Simulation summary

Formula  System  Functional  Remark  Result
clean C54 TiSi2(001) surface  O atom (bonded to Si and Ti of the surface) of reacted O2 (split into 2 × O (on Si and Ti)), coverage 0.64 per nm²  RPBE ΔSCF on r2SCAN+rVV10 geometries  its lab check passed, but had no case like this; the thin slab distorts; the surface is metastable, as it has a lower form; other products may be lower  core-level O 1s binding energy (from the Fermi level, calibrated to one measured line) 530.08 eV
Ni(111) slab, initially bare, with S surface coverage of 6.4 atoms per square nanometre  reaction S(g) → S(surface), 0.62 nm² cell  r2SCAN+rVV10  this method missed its lab check; its electronic state is in doubt  mean reaction energy (from zero up to this coverage) -5.19 eV
(213) twin boundary of MnP-structured NiSi  -  r²SCAN  not checked against measurements  work of separation 3.03 J/m²
wurtzite AlN with Zn on 12.5% of the cation sites and Zr on 12.5% of the cation sites  stress-free, one quasi-random Al36Zn6Zr6N48 cell  r²SCAN  the same calculation in HSE06 missed its lab check  calculated band gap (counting any defect levels) 2.05 eV